- alpha-quartz SiO2, substitutional copper impurity at the silicon site, charge 0, spin 3/2, about C2 symmetry, nucleus: Si with 4 O at 1.61 to 1.63 Å, 3.11 Å from the atom with the most spin, mean of 2 alike, the higher in isotropic coupling's size of 2 such: r²SCAN on HSE06 geometries local spin population from Voronoi analysis 0.004 electrons
- amorphous InGaZnO4 of low density (4.75 g/cm³), O atom (of a hydroxyl; neighbours Ga at 1.97 Å (which has 4 O), In at 2.24 Å (5 O), Zn at 2.31 Å (5 O); H at 0.966 Å; 0.97 Å from the defect) at interstitial H (charge +1; as a hydroxyl; nearest metals Ga at 2.4 Å, In at 2.6 Å, Zn at 2.8 Å, Ga at 3.2 Å and Zn at 3.3 Å), 1 eV broadening, energy scale calibrated to ZnO's measured peak: r²SCAN with a full core hole (remark: not checked against measurements; a learned potential made the glass) O K-edge σ_abs at peak 1 of 4 1.35 Mb, O K-edge XAS intensity at the top of peak 2 of 4 (as a cross section) 0.92 Mb, O K-edge absorption cross section at the 3rd of 4 peaks 1.01 Mb, σ_abs at the 4th of 4 O K-edge maxima 0.40 Mb
- cation–anion codoped Pca2₁ Hf0.5Zr0.5O2 (La on 12.5% of cation sites, F on 6.25% of anion sites), zero pressure, single Hf14Zr14La4O60F4 SQS realization, uniform (no nucleation or domain walls) switching through the tetragonal phase: r²SCAN+rVV10 (remark: not checked against measurements; the tetragonal structure is distorted) switching barrier Eb 47.3 meV per formula unit, energy of the switched state relative to the initial state, with the dopant sites unchanged 31.0 meV per formula unit, c-axis spontaneous polarization, half the polarization change on switching 41.0 μC cm⁻²
- gas-phase reaction Al(CH3O)Cl2 → AlHCl2 + HCHO: RPBE//PBE0-D3(BJ) (remark: the same calculation in ωB97M-V missed its lab check on main-group barriers; the saddle lies below the separated products) Eyring activation enthalpy at 298 K (single step) 165.5 kJ/mol
- gas-phase dissociative electron attachment e⁻ + W(NtBu)(NMe2)2 → W(NtBu)(NMe2) + NMe2⁻: PBE0-D3(BJ)//ωB97X-D3(BJ) (remark: not checked against measurements; a ground state's spin is unsure) minimum energy thermochemically required for the reaction at 0 K 3.47 eV
- L12 Pt3Zn (space group Pm-3m), structure optimized with r2SCAN: HSE06 + Boltzmann transport with a constant mean free path (remark: the same calculation in r2SCAN missed its lab check) ordinary Hall coefficient for ωcτ ≪ 1 at 295 K (RH < 0 for electrons) 0.276 ×10⁻¹⁰ m³/C
- MoOF4_ads + AlH2_ads → MoOF3_ads + AlH2F_ads over Mo(110): rev-vdW-DF2 (remark: this method puts whole depositions too far uphill) ΔE_rxn (species adsorbed separately) -1.40 eV
- clean Si(001)-2×1, strained by +3.0% in its plane, reaction In (adatom) + Si (top layer) → In (top layer) + Si (adatom) (incorporation of an adatom), 2.51 nm² cell: r²SCAN+rVV10 (remark: a bare dimer is flat rather than buckled in some state; on this stretched face a flat dimer may be lower) average In adatom–substrate bond length 2.94 Å, mean In-host bond distance (In in the surface layer) 2.58 Å